Computed values

[DFT (PBEsol)] platinum, (111)-plane biaxial strain: +2.25%, cell clamped out of plane: phonon resistivity ρph perpendicular to c at T = 300 K = 10.26 μΩ·cm, c-axis ρe-ph at 300 K = 9.312 μΩ·cm, electron-phonon coupling constant λ = 0.614, mean free path le of conduction electrons at 300 K = 4.926 nm [measured: unstrained Pt (Fm-3m): resistivity = 10.6 μΩ cm (wire), resistivity = 10 μΩ cm (293 K), electron–phonon coupling constant = 0.6 (empirical, from tunnelling, Tc and specific heat)]
[HSE06 hybrid DFT] high-temperature hexagonal barium aluminate, uniaxially strained by -0.75% along [1-100] (remark: without LO-TO splitting): highest-frequency Γ mode without LO–TO splitting = 973 1/cm
[HSE06 hybrid DFT] AuCu2VSe4 [P-42m]: frequency of the lowest Γ-point optical mode (negative values denote imaginary frequencies) = 45.66 1/cm
[r2SCAN meta-GGA] Cs4ZnP2 [R-3m], -0.8% biaxial strain in the (0001) plane: ΔE vs. the undeformed cell = 0.577 meV per atom, average in-plane stress (σxx + σyy)/2 (tensile > 0) = -0.270 GPa
[r2SCAN meta-GGA] tetragonal zinc aluminum selenide [I-42m]: relative energy vs. the P-42m polymorph = -0.81 meV per atom
[r2SCAN meta-GGA] monoclinic Sr2CN2I2 [C2/m], fixed Ba2CN2I2 cell: nearest-neighbor distance averaged over all atoms = 2.303 angstrom, mean Sr-site bond distance (CN = 3) = 2.769 angstrom
[DFT-LDA] tetragonal Ta8Al2SiGe [P422]: E_f = -0.32 eV atom⁻¹
[DFT (PBEsol)] rhombohedral strontium zirconate [R3c]: crystal density = 5.466 g/cm³, nearest-neighbor distance averaged over all atoms = 2.171 angstrom, a = 5.816 angstrom, lattice parameter c = 14.11 angstrom, mean Sr-site bond distance (CN = 6) = 2.706 angstrom [measured: SrZrO3 (Pnma): density = 5.48 g/cm³]
[DFT-LDA] orthorhombic WTiMo2Te8 [Pmm2], external pressure of 0.5 GPa: mean density of states in a window of roughly ±0.4 eV centred on EF = 0.477 states/eV per atom
[DFT (PBEsol)] Ruddlesden-Popper Ba2ZrO4 [I4/mmm], +1% uniaxial strain along [100]: ΔE vs. the undeformed cell = 0.919 meV per atom, uniaxial stress (tension positive) = 1.941 GPa
[DSH] KInO2 [P63/mmc], -1% biaxial strain in the (11-20) plane: calculated minimum direct energy gap = 5.348 eV
[MACE-MPA-0 (machine-learned potential)] monoclinic Hf4InGa [C2/m], fixed Ti4InGa cell: frequency of the lowest Γ-point optical mode (negative values denote imaginary frequencies) = 55.41 1/cm